Calculated properties

Calculations on a Mn-for-Ga substitution paired with a vacant Ga site in gallium(III) nitride (GaN) (charge 0, spin 5/2, about Cs symmetry, nucleus: Ga with 4 N at 1.93 to 1.95 Å, 3.21 Å from the atom with the most spin, mean of 2 alike) with DD-PBE0 on HSE06 geometries (remark: may be spin-contaminated) yield a nuclear quadrupole coupling constant (NQCC) of gallium-69 of 3.39 MHz and a spin density integrated over the atom's Voronoi cell of 0.012 electrons.